Calculated properties

compound & symmetry & system & method & remark & result \\
\hline
Ge(100)-(2×1):H with one H bonded to each Ge of every dimer & - & band of the antisymmetric Hf-N stretch of N bonded to two C and Hf (mixed with the N-C stretch of CH2 bonded to C and N; one mode per cell) at the reacting site after the step Ge-H* + Hf(NEtMe)4 → Ge-Hf(NEtMe)3* + HNEtMe, A_cell = 1.3 nm² & rev-vdW-DF2 & the product may have lower forms & mean bond distance of the stretching bonds 2.015 Å \\
ZnO & - & Sn–Cu complex (Sn_Zn–Cu_Zn), lowest-energy configuration for each charge state & HSE06 & not checked against measurements & minimum principal component of the elastic dipole tensor, charge state +2, Fermi level at the valence band maximum (positive for expansion) 8.6 eV; intermediate principal component of the defect elastic dipole in charge state +2, Fermi energy at the valence-band maximum, positive for a defect that expands the host 11.5 eV; highest principal component of the elastic dipole tensor, P_max (charge state +2, Fermi level at the valence band maximum, positive for expansion of the host) 12.7 eV \\
TaN & Fm3̄m & isolated [110] wire in vacuum, 0.42 nm in diameter,, 4-atom Ta₂N₂ repeat unit, axial transport at 300 K & PBEsol on rescaled r²SCAN geometries & not checked against measurements; another spin state competes & ballistic conductance 2.00 G₀; conductance per unit cross-section in the ballistic limit 1.14 ×10¹⁵ S/m²; ratio of ballistic conductance per cross-sectional area to that of the bulk 0.686; (σ/τ)/(σ/τ)_bulk at equal constant τ 0.375; percentage of ballistic conductance carried by majority-spin electrons 68 % \\
shorted metal-ferroelectric-metal structure of Pca2_1 Hf₀.₅Zr₀.₅O₂(001) with Ti-terminated TiN(111) as top and bottom electrodes & - & 8 cation planes thick, ordered alloy, rock-salt TiN strained to fit the film, abrupt single-domain model, polarization counted from cubic fluorite, with 1/2 H added for each outermost cation at its top interface & TASK on r²SCAN+rVV10 geometries & not checked against measurements & difference in average electron barrier height of the two interfaces (polarization up minus down) 0.63 eV \\
OH-covered a-SiO₂ with 4.1 OH sites per nm² & - & reaction O-H* + O-Y(MeCp)2* → (O)2Y(MeCp)* + MeCpH (later ligand exchange; following O-H* + Y(MeCp)3 → O-Y(MeCp)2* + MeCpH; the grafted Y is bonded to one O and one OH of the surface), lateral cell size 1.45 nm² & HSE06-D3(BJ)//r²SCAN+rVV10 & r2SCAN+rVV10 missed its lab check on barriers; one patch of a glass that a learned potential made & largest minimum-to-saddle energy rise 0.83 eV; back-reaction barrier from the surface-bound products 0.71 eV \\
beta-Si3N4 & P63/m & Hf on Si's site next to Hf on Si's site, charge 0 & r2SCAN & - & Bader charge on a single N atom at 3.2 Å from the defect centre -2.12 e; Bader charge on a single N atom at 3.3 Å from the defect centre -2.12 e; Bader charge on a single Si atom at 3.8 Å from the defect centre 3.09 e; Bader charge on a single Si atom at 3.9 Å from the defect centre 3.09 e; mean Bader charge on 2 Si atoms at 4.1 Å from the defect centre 3.08 e; Bader charge on a single N atom at 4.1 Å from the defect centre -2.31 e \\
amorphous gallium-zinc oxide (1:1 Ga:Zn) & - & Ga atom (bonded to 4 O; 3.47 Å from the defect) at an O vacancy holding one H (charge -1; as H on metal; the missing O was bonded to 2 Ga and 1 Zn; nearest metals Ga at 1.2 Å, Ga at 1.7 Å, Zn at 2.7 Å, Ga at 3.5 Å and Zn at 3.6 Å) & r2SCAN & not checked against measurements; a learned potential made the glass; metals trap two of the electrons; without the cell's charged background, about 0.2 eV higher per unit of positive charge; with the core hole its sign may differ & Ga 1s binding energy shift in the initial-state approximation, relative to the Ga mean in the pristine film 0.50 eV; ΔEB(Ga 1s, initial state) with respect to the same site in the defect-free cell 0.14 eV \\
F–P bond scission of PF* to F* + P* over Pt(111) & - & - & optB88-vdW//rev-vdW-DF2 & the same calculation in rev-vdW-DF2 missed its lab check & reaction barrier measured from the adsorbed reactant 1.27 eV \\